vdW-DF3-opt2 run on HfTe5 (hafnium pentatelluride) (Cmcm, no. 63) finished: E_form = -0.42 eV per atom
HSE run on Li2O (lithium oxide) (Fm-3m, no. 225) finished: E_form = -1.89 eV per atom [experimental value: formation enthalpy -599.1 kJ/mol (anti-CaF2 type)]
r2SCAN+rVV10 run on YIrGe (Pnma) finished: net spin moment = 0.00 μB/atom
r²SCAN run on CdZnSeS (R3m) finished: density = 5.00 g/cc, E_hull (compound itself excluded from the hull) = 86 meV/atom, cohesive energy Ec = 2.79 eV per atom
r2SCAN+rVV10 run on (102)-oriented CuZn2AlSe4 surface (I-42m, no. 121) finished: E_surf = 0.62 J/m²
r²SCAN run on (11-1)-oriented Ba2CaGe2N2 surface (P21/m, no. 11) finished: E_surf = 0.66 J/m²
the Boltzmann equation for a metal (on r2SCAN's electron-phonon coupling, with PBEsol's spin-orbit correction) run on W3B2 (Cmmm), spin-orbit: if heavy finished: phonon-limited electrical resistivity at room temperature (r2SCAN, including any spin-orbit correction) = 16.09 μΩ cm, phonon-limited resistivity at room temperature along the most conductive direction (r2SCAN, with any spin-orbit correction) = 15.18 μΩ cm, resistivity anisotropy ρ_max/ρ_min (r2SCAN, with any spin-orbit correction) = 1.17, r2SCAN electron mean free path at room temperature, including any spin-orbit correction = 5.6 nm, τ_Drude(300 K) = 7.03 fs, r2SCAN resistivity of a square wire of width 8 nm at room temperature, including any spin-orbit correction = 25.1 μΩ cm
HSE run on perovskite calcium zirconium sulfide (Pnma, no. 62) finished: theoretical band gap = 2.02 eV